According to PBEsol ΔSCF on r2SCAN+rVV10 geometries, a C atom (in C9H17HfN2O3; bonded to H and 2 C; C-C 1.34 to 1.49 Å) of the adsorbed product of the step O-Hf(C5H5)(NMe2)2* + O3 → O-Hf(NMe2)2(C5H5O3)* (earlier: HfCp(NMe2)3 binds at O-H and loses NMe2 as HNMe2) on α-cristobalite SiO2(101) with 4.9 single silanols per nm² (coverage 0.61 per nm²) (remark: not checked against measurements; the product may have lower forms) has a core-level C 1s binding-energy shift (relative to C bonded to H, 2 C and Hf in gaseous HfCp(NMe2)3) of -0.59 eV.